First-principles data

## Si0.5Ge0.5(100)-(2×1), with one H on each dimer atom, after adsorbing 4.9 HCl per nm², removal of one surface atom as SiCl3(g), 1.23 nm² cell
r2SCAN+rVV10 results
remark: not checked against measurements; a rebuilt layer, which a real surface needn't reach; an upper bound; one random arrangement of the alloy
removal energy (at the easiest site found, with any ligands taken from the surface): 2.90 eV

## initially bare diamond(100), with symmetric dimers (2×1), after adsorbing 2.0 H per nm², removal of one surface atom as CH(g), 1.01 nm² cell
RPBE//r2SCAN+rVV10 results
remark: not checked against measurements; an upper bound; its electronic state is in doubt; r2SCAN+rVV10's magnetism here may be an artefact
removal energy (at the easiest site found, with any ligands taken from the surface): 9.73 eV

## copper (111) surface, bare before adsorption, with 27.3 × 10¹⁴ O atoms/cm² adsorbed, removal of one surface atom as Cu(g), 0.66 nm² cell
r2SCAN+rVV10 results
remark: not checked against measurements; a rebuilt layer, which a real surface needn't reach; an upper bound
removal energy (at the easiest site found, with any ligands taken from the surface): 4.40 eV

## rearranged, fluorinated (-111) surface of monoclinic ZrO2 with fluorine on it, after adsorbing 3.0 molecules of HF per square nanometer, removal of one surface atom as ZrF4(g), 1.33 nm² cell
RPBE//r2SCAN+rVV10 results
remark: not checked against measurements; a rebuilt layer, which a real surface needn't reach; an upper bound
removal energy (at the easiest site found, with any ligands taken from the surface): 0.29 eV

## initially bare m-HfO2(-111) after substitution of 6.9 O/nm² by 2 Cl per O removed, removal of one surface atom as HfCl4(g), 1.31 nm² cell
RPBE//r2SCAN+rVV10 results
remark: not checked against measurements; a rebuilt layer, which a real surface needn't reach; an upper bound
removal energy (at the easiest site found, with any ligands taken from the surface): -0.72 eV

## Br-adsorbed NiAl(110) (θ = 17.3 Br/nm², initially adsorbate-free surface), removal of one surface atom as Ni(g), 0.92 nm² cell
RPBE//r2SCAN+rVV10 results
remark: not checked against measurements; a rebuilt layer, which a real surface needn't reach; an upper bound
removal energy (at the easiest site found, with any ligands taken from the surface): 1.76 eV

## initially bare cubic TaN(100), after replacing 7.8 N per nm² by O, removal of one surface atom as NO(g), 0.77 nm² cell
rev-vdW-DF2//r2SCAN+rVV10 results
remark: not checked against measurements; a rebuilt layer, which a real surface needn't reach; an upper bound; its electronic state is in doubt; the starting surface has a lower form
removal energy (at the easiest site found, with any ligands taken from the surface): 8.23 eV

## initially bare RuAl(110), after adsorbing 12.0 O per nm², removal of one surface atom as Ru(g), 1.00 nm² cell
r2SCAN+rVV10 results
remark: not checked against measurements; a rebuilt layer, which a real surface needn't reach; an upper bound; r2SCAN+rVV10's magnetism here may be an artefact; this coverage is unstable against its neighbours, or a lower structure was missed
removal energy (at the easiest site found, with any ligands taken from the surface): 7.07 eV

## platinum (111) surface, bare before adsorption, with 7.5 × 10¹⁴ Br atoms/cm² adsorbed, removal of one surface atom as PtBr4(g), 0.80 nm² cell
r2SCAN+rVV10 results
remark: not checked against measurements; a rebuilt layer, which a real surface needn't reach; an upper bound
removal energy (at the easiest site found, with any ligands taken from the surface): 5.50 eV

## restructured a-InGaZnO4 with OH groups after adsorption of 6.9 HCl molecules per nm², removal of one surface atom as GaCl3(g), 1.16 nm² cell
rev-vdW-DF2//r2SCAN+rVV10 results
remark: not checked against measurements; a rebuilt layer, which a real surface needn't reach; an upper bound; one patch of a glass that a learned potential made
removal energy (at the easiest site found, with any ligands taken from the surface): 4.01 eV

## initially bare Al(100), after adsorbing 18.9 Cl per nm², removal of one surface atom as AlCl(g), 1.27 nm² cell
rev-vdW-DF2//r2SCAN+rVV10 results
remark: not checked against measurements; a rebuilt layer, which a real surface needn't reach; an upper bound
removal energy (at the easiest site found, with any ligands taken from the surface): 0.67 eV

## ruthenium (0001) surface, bare before adsorption, with 1.3 × 10¹⁴ Br atoms/cm² adsorbed, removal of one surface atom as Ru(g), 0.76 nm² cell
r2SCAN+rVV10 results
remark: not checked against measurements; an upper bound
removal energy (at the easiest site found, with any ligands taken from the surface): 8.36 eV

## Cl-decorated MoS2 single layer, 11.5 Cl adatoms per nm², removal of one surface atom as MoCl5(g), 1.40 nm² cell
rev-vdW-DF2//r2SCAN+rVV10 results
remark: not checked against measurements; a rebuilt layer, which a real surface needn't reach; an upper bound
removal energy (at the easiest site found, with any ligands taken from the surface): 1.02 eV

## initially bare CoSi2(111), ending in a Si-Co-Si trilayer, after adsorbing 24.6 F per nm², removal of one surface atom as SiF4(g), 1.10 nm² cell
RPBE//r2SCAN+rVV10 results
remark: not checked against measurements; a rebuilt layer, which a real surface needn't reach; an upper bound; r2SCAN+rVV10's magnetism here may be an artefact
removal energy (at the easiest site found, with any ligands taken from the surface): -2.02 eV

## initially bare Si(100), with buckled dimers (p(2×2)), after adsorbing 3.4 HF per nm², removal of one surface atom as SiF(g), 1.18 nm² cell
HSE06//r2SCAN+rVV10 results
remark: not checked against measurements; an upper bound
removal energy (at the easiest site found, with any ligands taken from the surface): 6.16 eV

## fluorinated (110) surface of rutile SnO2, with initial terminal and bridging F coverages of 4.7 and 4.7 nm⁻², respectively, after substituting 2 F for each of 4.7 O per nm², removal of one surface atom as SnF4(g), 1.29 nm² cell
rev-vdW-DF2//r2SCAN+rVV10 results
remark: not checked against measurements; a rebuilt layer, which a real surface needn't reach; an upper bound; sensitive to the slab's thickness
removal energy (at the easiest site found, with any ligands taken from the surface): 1.10 eV